{"formula": "one Ti adatom on the Ru(0001) surface biaxially compressed by 3%", "xc": "transition-state theory on r2SCAN+rVV10", "remark": "not checked against measurements", "single-path hopping rate in the most favorable direction at 25 °C [s⁻¹]": 1.9e+06, "single-path hopping rate in the most favorable direction at 100 °C [s⁻¹]": 3.5e+07, "single-path hopping rate in the most favorable direction at 250 °C [s⁻¹]": 9.4e+08, "single-path hopping rate in the most favorable direction at 400 °C [s⁻¹]": 5.8e+09}